compound & case & method & remark & ordinary Hall effect (OHE) coefficient in a weak a-axis magnetic field at 295 K (negative for electrons) [×10⁻¹⁰ m³/C] & low-field ordinary Hall coefficient R$_H$ at 295 K for B ∥ c [×10⁻¹⁰ m³/C] & directional mean of the ordinary Hall coefficient for ω$_{cτ}$ ≪ 1 at 295 K (R$_H$ < 0 for electrons) [×10⁻¹⁰ m³/C] \\
\hline
CeMg2Si2-type BaPd$_2$As$_2$ & r2SCAN-optimized geometry & LAK + Boltzmann transport with a constant mean free path & the same calculation in r2SCAN missed its lab check & 2.11 & -0.197 & 1.34 \\